DFT results

Task: estimate the rev-vdW-DF2 result for BHOC(CH₃)(CHC(CH₃)(O))(ads) → BOC(CH₃)(CHC(CH₃)(O))(ads) + H(ads) on Mo(110).
Answer: transition-state B–H bond length for the bond being broken 1.80 Å, modulus of the imaginary harmonic frequency of the transition structure on a rigid slab 564 cm⁻¹, Bader charge on the adsorbate in the transition state (net) -1.77 e and zero-point energy correction to the forward activation energy -0.10 eV